First-principles data

| compound | system | method | remark | isotropic ³³S hyperfine constant [MHz] | anisotropic ³³S hyperfine parameter b (A∥ = a + 2b) [MHz] |
|---|---|---|---|---|---|
| m-hafnium dioxide | sulfur–silicon defect pair (SO–SiHf), charge -1, spin 1/2, on the O site with 4 Hf at a mean 2.20 Å, about C1 symmetry, nucleus: S with 1 Si at 2.26 Å and 3 Hf at 2.46 to 2.50 Å, part of the defect, 2.26 Å from the atom with the most spin | DD-PBE0 on HSE06 geometries | this charge is never the stable one; the isotropic part lacks core polarization | 123 | 4.58 |